Simulation summary

Crystal	Symmetry	Method	Result
GaAlB<sub>2</sub>As<sub>2</sub>P<sub>2</sub>	Pm	PET-OMat-S (machine-learned potential)	shear modulus (Hill average) 61.12 GPa; Young's modulus (Hill average) 150.6 GPa; highest zone-centre vibration of the computed cell 670.5 cm⁻¹; energy of mixing from GaAlB2P4 and GaAlB2As4 in the Pm structure 11.93 meV/atom; Poisson's ratio (Hill average) 0.232; Vickers hardness (empirical estimate) 9.230 GPa
Co<sub>3</sub>IrSb<sub>4</sub>TeSe<sub>3</sub>	R3	PET-OMat-S (machine-learned potential)	shear modulus (Hill average) 66.58 GPa; Young's modulus (Hill average) 165.6 GPa; elastic constant C11 197.3 GPa; elastic constant C12 61.40 GPa; elastic constant C13 68.89 GPa; elastic constant C33 176.8 GPa
Mo<sub>2</sub>WSi<sub>6</sub>	C222	DFT (PBEsol)	shear modulus (Hill average) 159.5 GPa; Young's modulus (Hill average) 387.2 GPa; Poisson's ratio (Hill average) 0.214; longitudinal speed of sound in a polycrystal 7.607 km/s; transverse speed of sound in a polycrystal 4.587 km/s; elastic Debye temperature 638.1 K
Cu2CdIn2Se3S2	Cm	PET-OMAD-S (machine-learned potential)	shear modulus (Hill average) 20.76 GPa; Young's modulus (Hill average) 56.00 GPa; Poisson's ratio (Hill average) 0.349; longitudinal speed of sound in a polycrystal 4.043 km/s; transverse speed of sound in a polycrystal 1.948 km/s; elastic Debye temperature 228.0 K
Cs<sub>3</sub>LiMoWO<sub>8</sub>	P3m1	PET-OMat-S (machine-learned potential)	shear modulus (Hill average) 5.92 GPa; Young's modulus (Hill average) 15.93 GPa; elastic constant C11 37.44 GPa; elastic constant C12 18.35 GPa; elastic constant C13 7.06 GPa; elastic constant C33 23.73 GPa
MgSnF<sub>6</sub>	Fm-3m	PET-MAD-S 1.6 (machine-learned potential)	shear modulus (Hill average) 40.33 GPa; Young's modulus (Hill average) 103.7 GPa; elastic constant C11 197.2 GPa; elastic constant C12 22.54 GPa; elastic constant C44 22.62 GPa; Poisson's ratio (Hill average) 0.286
Zn<sub>3</sub>Se<sub>2</sub>Te	P3m1	Stillinger-Weber (force field)	shear modulus (Hill average) 32.37 GPa; Young's modulus (Hill average) 85.22 GPa; elastic constant C11 141.8 GPa; elastic constant C12 64.42 GPa; elastic constant C13 46.69 GPa; elastic constant C33 107.7 GPa
MnFe<sub>2</sub>Co	I4/mmm	MACE-MPA-0 (machine-learned potential)	shear modulus (Hill average) 72.46 GPa; Young's modulus (Hill average) 177.2 GPa; elastic constant C11 150.6 GPa; elastic constant C12 100.4 GPa; elastic constant C13 72.96 GPa; elastic constant C33 166.0 GPa